First-principles data

Ge2SiC (P3m1) | LAK | N(E) within ~0.4 eV of EF: 0.090 states/eV per atom
hcp Cu (10-10), 6.6 Å thick layer | r²SCAN | work function φ: 4.64 eV; vs experiment: Cu (phase not stated): work function = 4.59 eV (one particular crystal face)
CdHg4Te5 (100) (I-4m2, #119), 9.4 Å thick layer | PBEsol+D3 | specific surface energy: 0.36 J/m^2
TiGeSi (110) (F222, #22), 4.2 Å thick layer | GGA-PBE | work function φ: 3.54 eV
InSb (100) (Imm2, #44), 14.0 Å thick layer | GGA-PBE | work function φ: 4.07 eV; vs experiment: InSb (F-43m): work function = 4.77 eV (300 K, photoelectric emission)
Si2CGe (P6_3mc, #186), neutral V_Si (3-fold site), pure-element reservoirs, 32-atom supercell | GGA-PBEsol (remark: doubtful) | E_form: -0.79 eV
BaSeS3 (001) (P2_1/m, #11), 13.6 Å thick layer | PBE0@PBE | calculated Eg: 2.72 eV
CdZn2Te3 (11-20) (P3m1, #156), 6.5 Å thick layer | SevenNet-0 (machine-learned potential) | specific surface energy: 0.20 J/m^2
Ga4P3As (R-3m, #166), Si_As, substituted fraction x = 1/4 | r²SCAN (remark: doubtful: it includes the strain energy of another functional's geometry) | substitutional energy: 1.18 eV
BiSeBr (Pnma) | MS2 | me*: 0.42 m0
NaLiCa6N2 (P-6m2) | PET-OMAD-S (machine-learned potential) | bulk modulus: 22 GPa
alpha-CaAlF5 (C2/c, #15), neutral V_Al, periodic cell with 28 atoms | GGA-PBE | calculated widest DOS gap near the Fermi level EF: 5.925 eV | calculated electronic gap between occupied and empty levels: 0.033 eV